Within DFT (PBEsol), the band of the O-H stretch of weakly hydrogen-bonded OH bonded to Si (the higher in wavenumber of 2 such; 2 modes per cell) at the reacting site after the step O-H* + HfBr4 → O-HfBr3* + HBr on OH-terminated α-cristobalite SiO₂(101) with 4.9 single Si-OH groups per nm² (cell area 1.6 nm²) (remark: not checked against measurements; the product may have lower forms; rough, from few k-points) is found to have an integrated IR absorption intensity per cell, summed over both in-plane polarisations of 740 km/mol. The band of the antisymmetric Ti-N stretch of NH bonded to three Ti (mixed with the skeletal bend at NH bonded to three Ti; 6 modes per cell) on TiN(111), with a full layer of NH in the places of the next N (cell area 0.9 nm²) was studied in r2SCAN+rVV10 (remark: not checked against measurements; an idealized termination; less sure, as it couples to atoms that were held), where its surface-normal component of the infrared intensity per cell equals 0.0 km/mol. Within DFT (PBEsol), the band of the wag of NH2 bonded to Si (mixed with the Si-N stretch of NH2 bonded to Si; 4 modes per cell) on Si(100)-(2×1) with 0.5 ML NH₂ and 0.5 ML H (one of each on every dimer, NH₂ all on one side of the row) (cell area 1.2 nm²) (remark: not checked against measurements) is found to have a surface-normal component of the infrared intensity per cell of 200 km/mol. Within DFT (PBEsol), the band of the O-H stretch of OH bonded to two Al (the highest in wavenumber of 3 such; one mode per cell) on amorphous Al2O3 with 7.2 OH per nm² (1.1 nm² cell) (remark: not checked against measurements; one small patch, and a learned potential made the glass) is found to have a surface-normal component of the infrared intensity per cell of 31 km/mol. The band of the C-C stretch of CH bonded to two C and Hf (the higher in wavenumber of 2 such; 2 modes per cell) at the reacting site after the step N-H* + HfCp(NMe2)3 → N-Hf(C5H5)(NMe2)2* + HNMe2 on (0001) face of beta-Si₃N₄ carrying 6.0 NH₂ sites and 6.0 NH sites per nm² (cell area 1.5 nm²) was studied in r2SCAN+rVV10 (remark: not checked against measurements; the product may have lower forms), where its surface-normal component of the infrared intensity per cell equals 0.0 km/mol. The band of the As-H stretch of AsH bonded to three Al (one mode per cell) at the reacting site after the step AsH2C(CH3)3(g) → AsHC(CH3)3* + H* (at two bonded surface atoms (bare Al and bare As)) on clean AlAs(110) (cell area 1.4 nm²) was studied in rev-vdW-DF2 (remark: not checked against measurements; the product may have lower forms), where its surface-normal component of the infrared intensity per cell equals 3.7 km/mol. Within r2SCAN+rVV10, the band of the rock of CH3 bonded to C (mixed with the twist of CH2 bonded to C and Zn; the higher in wavenumber of 2 such; one mode per cell) at the reacting site after the step O-H* + ZnEt2 → O-ZnEt* + C2H6 on hydroxylated m-HfO₂(1̄11) with 2.3 terminal and 2.3 bridging OH groups per nm² (cell area 1.3 nm²) (remark: not checked against measurements; the product may have lower forms) is found to have a surface-normal component of the infrared intensity per cell of 0.3 km/mol.